Crystal	Space group	Functional	Remark	Modulus of rigidity (Hill average) [GPa]	Young's modulus E in the Hill approximation [GPa]	ν (Hill average)	Polycrystalline longitudinal sound velocity [km s⁻¹]	Polycrystalline shear wave velocity [km s⁻¹]	θD^el [K]
intermetallic PtCuAl₂	P2/m, #10	EAM (force field)	doubtful: it relaxed to a cell whose proportions differ from the given one's by over 8%	48.42	130.7	0.349	4.802	2.312	318.6